Computed values

| Compound | System | Theory | Remark | E$_{seg}$ relative to a substitutional site in bulk Al (negative if bound) [eV] |
|---|---|---|---|---|
| F solute at the Σ3 (112)[1$\bar{1}$0] STGB in fcc Al | substituting for Al 0.9 Å from the boundary plane, one solute atom per 0.78 nm² | r²SCAN | this method missed its lab check; the solute relaxes over 1 Å off that site | -0.53 |